Calculated properties

crystal & space group & system & functional & length of the most stretched Mo–Mo bond at 12.5% tensile strain [angstrom] & length of the most stretched Mo–Mo bond at 15% tensile strain [angstrom] & length of the most stretched Mo–Mo bond at 17.5% tensile strain [angstrom] & length of the most stretched Mo–Mo bond at 20% tensile strain [angstrom] \\
\hline
Mo (molybdenum) & Im-3m & under a constant hydrostatic tension of 2 GPa, in tension along [111], other stresses relaxed, stress and strain counted from the hydrostatic state & r²SCAN & 3.078 & 3.146 & 3.215 & 3.283 \\